Calculations on a Ga atom (with a share of the trapped electrons; neighbours O at 1.86, 1.88 and 1.90 Å; nearest metal Zn at 2.45 Å; 1.64 Å from the defect) at an O vacancy (charge 0; the missing O was bonded to 1 Ga and 3 Zn; nearest metals Zn at 1.5 Å, Ga at 1.6 Å, Zn at 2.0 Å, Zn at 2.7 Å and Zn at 3.5 Å) in amorphous phase of In-Ga-Zn-O with 1:3:6 cation stoichiometry with r²SCAN (remark: not checked against measurements; a learned potential made the glass; with the core hole its sign may differ) yield an initial-state Ga 1s binding energy relative to the average for gallium in the defect-free film of -0.09 eV and an initial-state Ga 1s core-level binding energy shift relative to the same atom in the defect-free structure of 0.03 eV. With PBEsol ΔSCF on r2SCAN+rVV10 geometries, we obtain for a surface Ni atom (bonded to 6 Si, and to W of the adsorbate; 1.3 Å below the adsorbate-free surface's top heavy atom) beside intact adsorbed WCl5 on bare NiSi(010), in the setting Pnma, whose b is the shortest axis (coverage 0.89 per nm²) (remark: its lab check passed, but had no case like this; the thin slab distorts; the surface is metastable, as it has a lower form; its calibration, in a metal, may not carry over; at best metastable, as a reacted form is lower) a Ni 2p3/2 core-level binding energy (CLBE, Fermi-level reference, aligned to one measured peak) of 853.27 eV. Calculations on the band of the bend of CH bonded to two C and Ru (mixed with the bend of OH bonded to two Al; the 5th highest in wavenumber of 5 such; 5 modes per cell) at the reacting site after the step O-H* + Ru(EtCp)2 → O-Ru(EtCp)* + EtCpH on hydroxylated α-Al2O3(0001) surface with 15.3 bridging OH groups per nm² (simulation cell of 1.4 nm²) with GGA-PBEsol (remark: not checked against measurements; the product may have lower forms; rough, from few k-points) yield an IIR per cell (in-plane, x + y) of 320 km/mol. Calculations on Co_i diffusion in zinc-blende gallium phosphide (path: the lowest for long-range travel, charge +1) with GGA-PBEsol (remark: a rival form or path lies close; not checked against measurements) yield a pressure derivative of the migration barrier, dE_m/dP of 4.7 Å3, a minimum ∂Em/∂ε_biax over orientations, (001) plane, tensile strain positive of -33 meV/%, a strain derivative of the migration barrier for biaxial strain in the (001) plane (tensile positive), maximum over orientations of -24 meV/%, a min. dE_m/dε over orientations (uniaxial stress ∥ [110], tensile ε > 0) of -19 meV/% and an upper limit over orientations of the slope of hopping barrier versus tensile strain, uniaxial loading along [110] of -9 meV/%. Calculations on an O atom (bonded to 2 In and 1 Ga; 3.61 Å from the defect) at an O vacancy with one H 2.2 Å away (charge -1; as H on metal; the missing O was bonded to 2 In and 1 Zn; the metals nearest to the vacant site are Zn at 1.7 Å, In at 2.0 Å, In at 2.4 Å, Zn at 2.9 Å and Ga at 3.5 Å) in amorphous phase of In-Ga-Zn-O with 2:1:2 cation stoichiometry with LAK on r2SCAN geometries (remark: such values missed their lab check; a learned potential made the glass; metals trap two of the electrons, and in HSE06 such forms are almost never as stable as charge +1) yield a ¹⁷O QCC (C_Q) of 4.30 MHz. Calculations on He_i in cobalt [Fm-3m] (FM state, most stable position, He 4-fold coordinated to Co) with RPBE yield a smallest ħω of the three localized He modes in a rigid host lattice of 57 meV, a He vibrational energy ħω (middle of three modes, frozen host lattice) of 57 meV and a highest He vibrational frequency ħω in the rigid-lattice approximation of 57 meV. With B3LYP-D4/C-PCM, we obtain for TS3 (Ti(OH)3-OTi(OH)3 + H3PO4, Ti–O cleavage path, TiO2 cluster model, aq.) (no further explicit waters, etchant at 1 mol/L, a path on which the metal first binds the new group; at this point: Ti-O breaks) a Ti–O distance to the leaving group of 2.927 angstrom and an imaginary-mode frequency νi (magnitude) of 94 cm-1. Calculations on polar orthorhombic (Pca21) Hf0.5Zr0.5O2 with Ca on 6.25% of the cation sites and compensating vacancies on 3.12% of the O sites ((001) thin film, +2% epitaxial strain, one Hf15Zr15Ca2O62 SQS supercell, lowest unconstrained path found for ferroelectric switching of 32 f.u.) with DFT-LDA (remark: not checked against measurements; its saddle is one of uniform reversal) yield a ferroelectric switching barrier of 38.4 meV per formula unit. Calculations on the hafnium silicate model compound SiF3-OHf(OH)3 undergoing Si–O cleavage by HF2⁻ in aqueous medium (3 added explicit waters, c(etchant) = 1 mol/L, along the associative path) with PBE0-D3(BJ)/SMD//B3LYP-D4 (remark: this method missed its lab check; the change with temperature is unreliable; the metal has fewer neighbors than in many solids, so may react far more easily than its film; the metal may hold too few waters; forms with a further bridge, which can be much lower, were left out) yield a base-10 logarithm of the per-bond Eyring rate in s⁻¹ at 80 °C and an etchant concentration of 1 mol L⁻¹ of 5.4. With r2SCAN ΔSCF, we obtain for an O atom (bonded to 1 Si at 1.86 Å, 2 Hf at 2.19 to 2.43 Å and 2 Ti at 2.42 to 2.43 Å; bonded to the added Si; 1.3 Å outside the electrode's outer plane that the polarization points towards) at Si on Ti's site (in the electrode's outer plane that the polarization points towards) in a stack of orthorhombic Hf0.5Zr0.5O2 between TiN(111) electrodes with 5.6 more O per nm² (remark: atoms' shifts narrowly missed their lab check; one small model of the interface; the oxide has a head-to-head domain wall; the oxide's binding energies are probably too high) an O 1s core-electron binding energy (CEBE) from the Fermi level, with one-line calibration to experiment of 532.23 eV. With DD-r2SCAN, we obtain for a vacancy of Ge in α-quartz GeO2 [P3121] (net spin 0 μB at charge -2 and 1 μB at charge -3, in a metastable form at charge -2) (remark: a lower electronic state was found; one charge is never the lowest (negative U); an unsure charge correction; such values missed their lab check) a relaxation energy in charge state -2, from the equilibrium geometry of charge state -3 of 5.51 eV. Calculations on one O atom captured by the N monovacancy in Ti2AlN [P63/mmc] (O in 6-fold Ti coordination) with r²SCAN (remark: rough, from a coarse k-mesh) yield a V_rel of -1.0 Å3. Calculations on a Si atom (bonded to 1 P at 2.33 Å and 3 Si at 2.37 to 2.42 Å; bonded to the added P; 1.6 Å into the Si from the interface) at a Si dangling bond (backed by two Si and one O) with P in place of the Si (charge 0; 0.4 Å into the Si from the interface) in a stack of HfO2 on (001) silicon with PBEsol ΔSCF on HSE06 geometries (remark: atoms' shifts narrowly missed their lab check; one small model of the interface; the frozen core made Si's shifts 12% too large in test molecules) yield a Si 2p core-level shift relative to the mean binding energy inside defect-free Si of 0.23 eV, an initial-state term of the Si 2p XPS chemical shift, measured from the mean peak position within the Si layer of the defect-free model of 0.22 eV and a screening contribution to the Si 2p binding-energy shift with respect to the average inside the silicon without the defect of 0.01 eV. Calculations on the band of the bend of OH bonded to Ga and In (one mode per cell) at the reacting site after the step O-H* + O-HfCl3* → (O)2HfCl2* + HCl (earlier: HfCl4 binds at O-H and loses Cl as HCl) on amorphous InGaZnO4 with a surface OH density of 6.9 nm⁻² (simulation cell of 1.2 nm²) with rev-vdW-DF2 (remark: such values missed their lab check in r2SCAN+rVV10; one small patch, and a learned potential made the glass; the product may have lower forms) yield a harmonic frequency ω of 804 cm-1. With r2SCAN+rVV10//rev-vdW-DF2, we obtain for the bond-breaking step MoF5* → MoF4* + fluorine adatom on molybdenum (110) with a preadsorbed CO density of 10.7 nm⁻² (A = 1.12 nm²) (remark: the same calculation in rev-vdW-DF2 missed its lab check on clean surfaces' barriers) a forward barrier Ea,fwd, referenced to the adsorbed reactant of 0.40 eV. With rev-vdW-DF2, we obtain for the band of the rock of SiH3 bonded to Si (mixed with the motion of the slab's own bonds; 2 modes per cell) at the reacting site after the step SiH3CH3(g) → SiH3* + CH3* (at two bonded surface atoms (bare Si and bare Si)) on otherwise hydrogen-terminated Si(110) surface (simulation cell of 1.3 nm²) (remark: not checked against measurements; the product may have lower forms) an IR intensity per cell with the field normal to the surface of 1.0 km/mol.